Compound & Space group & Method & Remark & ω_max(Γ) [cm^-1] \\
\hline
hexagonal HfPd₂Zn & #194 & GGA-PBEsol & without LO-TO splitting & 229 \\